Simulation summary

Compound; Symmetry; Case; Method; Result
zinc-blende AlP; -; +2% biaxial strain parallel to (001), zero out-of-plane strain; GGA-PBE; "E_strained − E_unstrained 9.172 meV per atom; mean in-plane stress σ∥ (positive = tensile) 3.444 GPa"
CdTe; -; under uniaxial strain of +0.8% in the [110] direction; PBE+D4; "E_strained − E_unstrained 0.190 meV per atom; σ (uniaxial, tension positive) 0.282 GPa"
SnSi3; P3m1; (0001) in-plane biaxial strain of -2%; r²SCAN; "E_strained − E_unstrained 11.30 meV per atom; mean in-plane stress σ∥ (positive = tensile) -3.998 GPa"
NaNCO; R3m; (11-20) in-plane biaxial strain of +2%; AM05; "E_strained − E_unstrained 1.664 meV per atom; mean in-plane stress σ∥ (positive = tensile) 1.113 GPa"
AlTi2C MAX phase; P6_3/mmc; (0001) in-plane biaxial strain of +1.5%; SevenNet-l3i5 (machine-learned potential); "E_strained − E_unstrained 5.473 meV per atom; mean in-plane stress σ∥ (positive = tensile) 4.070 GPa"
Al2AsSb; P-4m2; under uniaxial strain of -1.2% in the [001] direction; LDA; "E_strained − E_unstrained 0.717 meV per atom; σ (uniaxial, tension positive) -0.744 GPa"
rock-salt PbSe; Fm-3m; +4.5% [001] uniaxial strain, lateral dimensions fixed; PET-OMat-S (machine-learned potential); "E_strained − E_unstrained 16.91 meV per atom; σ (uniaxial, tension positive) 3.686 GPa"
Al2PAs; P-4m2; +4.5% biaxial strain in the (001) plane; PET-MAD-S 1.6 (machine-learned potential); "E_strained − E_unstrained 29.20 meV per atom; mean in-plane stress σ∥ (positive = tensile) 4.697 GPa"
Al; -; (110) in-plane biaxial strain of -0.5%; PET-OMAD-S (machine-learned potential); "E_strained − E_unstrained 0.368 meV per atom; mean in-plane stress σ∥ (positive = tensile) -0.733 GPa"
zinc-blende BeTe; -; (001) in-plane biaxial strain of +0.8%; LAK; "E_strained − E_unstrained 1.038 meV per atom; mean in-plane stress σ∥ (positive = tensile) 0.878 GPa"
LiI; Fm-3m; +2% uniaxial strain along [001]; MACE-MPA-0 (machine-learned potential); "E_strained − E_unstrained 0.689 meV per atom; σ (uniaxial, tension positive) 0.384 GPa"
Al2InN3; I-4m2; (001) in-plane biaxial strain of -1.5%; PET-OMat-S (machine-learned potential); "E_strained − E_unstrained 3.845 meV per atom; mean in-plane stress σ∥ (positive = tensile) -3.398 GPa"
fluorite CdF2; Fm-3m; under uniaxial strain of -1% in the [001] direction; PET-MAD-S 1.6 (machine-learned potential); "E_strained − E_unstrained 0.605 meV per atom; σ (uniaxial, tension positive) -1.511 GPa"
B3N2As; I-4m2; -1.6% biaxial strain in the (001) plane; PET-MAD-S 1.6 (machine-learned potential); "E_strained − E_unstrained 4.822 meV per atom; mean in-plane stress σ∥ (positive = tensile) -6.042 GPa"
HfSiC2; P-4m2; -3% uniaxial strain along [100]; GGA-PBEsol; "E_strained − E_unstrained 10.42 meV per atom; σ (uniaxial, tension positive) -8.914 GPa"
Ge; -; (001) in-plane biaxial strain of +1.5%; GGA-PBE; "E_strained − E_unstrained 3.676 meV per atom; mean in-plane stress σ∥ (positive = tensile) 1.577 GPa"
quartz (SiO2); P3_121; (0001) in-plane biaxial strain of -1.5%; non-SCC DFTB (tight binding); "E_strained − E_unstrained 1.339 meV per atom; mean in-plane stress σ∥ (positive = tensile) -1.210 GPa"
antifluorite Rb2S; Fm-3m; (001) in-plane biaxial strain of -1.6%; MS2; "E_strained − E_unstrained 2.842 meV per atom; mean in-plane stress σ∥ (positive = tensile) -0.564 GPa"
ZnTe; F-43m; -3.6% biaxial strain in the (001) plane; Stillinger-Weber (force field); "E_strained − E_unstrained 17.57 meV per atom; mean in-plane stress σ∥ (positive = tensile) -3.053 GPa"
3C-SiC; F-43m; under uniaxial strain of -1.2% in the [110] direction; EDIP (force field); "E_strained − E_unstrained 1.831 meV per atom; σ (uniaxial, tension positive) -4.739 GPa"
graphite (C); P6_3/mmc; +1.5% biaxial strain parallel to (0001), zero out-of-plane strain; LDA; "E_strained − E_unstrained 15.19 meV per atom; mean in-plane stress σ∥ (positive = tensile) 18.11 GPa"
GaBNP; P3m1; (0001) in-plane biaxial strain of +3.6%; MACE-MPA-0+D3(BJ) (machine-learned potential); "E_strained − E_unstrained 23.02 meV per atom; mean in-plane stress σ∥ (positive = tensile) 8.232 GPa"
cubic CeO2; -; (001) in-plane biaxial strain of -2%; LAK; "E_strained − E_unstrained 15.12 meV per atom; mean in-plane stress σ∥ (positive = tensile) -8.276 GPa"
AlB2N2P; P3m1; +1.5% biaxial strain in the (0001) plane, other dimensions held; PET-OMat-S (machine-learned potential); "E_strained − E_unstrained 6.025 meV per atom; mean in-plane stress σ∥ (positive = tensile) 6.471 GPa"
zinc-blende ZnS; F-43m; (001) in-plane biaxial strain of +1.5%; PET-OMat-S (machine-learned potential); "E_strained − E_unstrained 2.472 meV per atom; mean in-plane stress σ∥ (positive = tensile) 1.324 GPa"
MgHgS2; P-4m2; +2% biaxial strain in the (001) plane, other dimensions held; SevenNet-l3i5 (machine-learned potential); "E_strained − E_unstrained 6.098 meV per atom; mean in-plane stress σ∥ (positive = tensile) 1.878 GPa"
α-GeTe; -; +1.6% biaxial strain parallel to (0001), zero out-of-plane strain; SCAN; "E_strained − E_unstrained 4.676 meV per atom; mean in-plane stress σ∥ (positive = tensile) 1.829 GPa"
InP; -; under uniaxial strain of -1% in the [111] direction; Vashishta (force field); "E_strained − E_unstrained 0.745 meV per atom; σ (uniaxial, tension positive) -0.937 GPa"
Cu; -; (001) in-plane biaxial strain of -0.75%; GFN1-xTB (tight binding); "E_strained − E_unstrained 0.202 meV per atom; mean in-plane stress σ∥ (positive = tensile) -0.344 GPa"
ScAlN2; P4/nmm; +2.4% biaxial strain in the (001) plane; r²SCAN; "E_strained − E_unstrained 13.35 meV per atom; mean in-plane stress σ∥ (positive = tensile) 8.656 GPa"
BaCO3; R3m; +1.5% uniaxial strain along [0001]; GGA-PBE; "E_strained − E_unstrained 0.272 meV per atom; σ (uniaxial, tension positive) 0.369 GPa"
SnGe; F-43m; (001) in-plane biaxial strain of -1.6%; MACE-MPA-0 (machine-learned potential); "E_strained − E_unstrained 2.844 meV per atom; mean in-plane stress σ∥ (positive = tensile) -1.020 GPa"